InGaZnO4 (amorphous, low density, 4.75 g/cm³), In atom (bonded to 4 O; 2.59 Å from the defect) at interstitial H (charge +1; as a hydroxyl; nearest metals In at 2.6 Å, In at 2.6 Å, Zn at 3.7 Å, Zn at 3.7 Å and Zn at 3.8 Å); r2SCAN meta-GGA (remark: not checked against measurements; a learned potential made the glass; without the cell's charged background, about 0.2 eV higher per unit of positive charge; with the core hole its sign may differ); initial-state contribution to the In 1s binding energy shift from the average over In atoms in the defect-free film 0.51 eV; In 1s BE shift (initial state only, same atom, defective minus pristine) 0.19 eV